Simulation summary

According to DFT-HSE06, Pt at the Al position in α-Al2O3 (R-3c) (charge -1, spin 1, about C3 symmetry, nucleus: O with 4 Al at 1.81 to 2.01 Å, 4.23 Å from the atom with the most spin, mean of 3 alike) has an isotropic hyperfine parameter a for ¹⁷O of -2.41 MHz, an A_dip(¹⁷O) (A∥ = A_iso + 2A_dip) of -0.45 MHz, a Voronoi spin population of the atom of 0.005 electrons, a spin-up minus spin-down s occupation in the atom's PAW sphere of 0.001 electrons and an integrated p spin density inside the atomic PAW sphere of 0.003 electrons.
According to DD-PBE0 on HSE06 geometries, a pair made of F at the O position and Ga at the Zr position in m-ZrO2 (charge -1, spin 1/2, on the O site with 3 Zr at a mean 2.09 Å, about C1 symmetry, nucleus: O with 3 Zr at 2.10 to 2.20 Å and 1 Ga at 2.27 Å, 2.27 Å from the atom with the most spin) (remark: this charge is never the stable one) has an isotropic hyperfine parameter a for ¹⁷O of -84.2 MHz, an A_dip(¹⁷O) (A∥ = A_iso + 2A_dip) of -6.19 MHz and a Voronoi spin population of the atom of 0.061 electrons.
At the r²SCAN on HSE06 geometries level, vanadium at the Hf position in baddeleyite-type HfO2 (charge 0, spin 1/2, about C1 symmetry, nucleus: O with 1 V at 1.88 Å and 2 Hf at 2.10 to 2.17 Å, 1.88 Å from the atom with the most spin) (remark: in a test radical the isotropic part was over 25% off the all-electron value) shows an isotropic hyperfine parameter a for ¹⁷O of 5.67 MHz and an A_dip(¹⁷O) (A∥ = A_iso + 2A_dip) of -4.91 MHz.